Simulation summary

Formula  Symmetry  Functional  Calculated band gap [eV]
Al2TeSe  R3m  PBE0@PBE  2.23